First-principles data

formula & symmetry & functional & result \\
\hline
Cs$_{4}$KNaAt$_{6}$ & No. 12 & DFT-HSE06 & mean bond length at the K site for 6-fold coordination 3.691 Å; mean bond length at the Na site for 6-fold coordination 3.528 Å \\
RbKCaPbO$_{4}$ & No. 10 & DFT-r2SCAN & mean bond length at the K site for 6-fold coordination 2.865 Å; mean bond length at the Rb site for 6-fold coordination 2.797 Å \\